First-principles data

When Pb₇SnCu₄ (P-43m, cubic) is calculated with HISS, the energy of mixing from CuSn2 and CuPb2 in the Fm-3m structure is 3.869 meV/atom.